First-principles data

* Ga dangling bond (backed by three N) after O addition, near the interface of Si3N4 on the polar faces of Al0.25Ga0.75N, in Al0.25Ga0.75N, 0.6 Å from the metal-polar Al0.25Ga0.75N(0001)/Si3N4 interface (no. 1): DFT-HSE06 (remark: one site in one model; the defect moves or rebonds away from this site; the site was built around H, so may be tight; a lower structure may be missing; the passivant also bonds to other atoms; not checked against measurements) binding energy (positive if bound) relative to a free O atom (charge -1 before and after) 7.09 eV, binding energy (positive if bound) relative to a free O atom (Fermi level at the CBM of Al0.25Ga0.75N) 7.09 eV